Calculated properties

With r2SCAN+rVV10, we obtain for B3-type ZnO:In with cation-site occupancies of 8.33% In and 4.17% compensating vacancies (zero pressure, one Zn₄₂In₄O₄₈ SQS) a mean Bader charge of In of 1.87 e, a mean Bader charge of Zn of 1.28 e and a mean Bader charge of O of -1.28 e.